Q: What does r²SCAN+rVV10 give for C20H14Co (space group P-1, triclinic)?
A: The calculated Eg^dir is 0.71 eV.

Task: estimate the r²SCAN+rVV10 result for BaIn2Te4 (space group I422, tetragonal).
Answer: calculated Eg^dir 1.45 eV and calculated E_gap with SO coupling 0.96 eV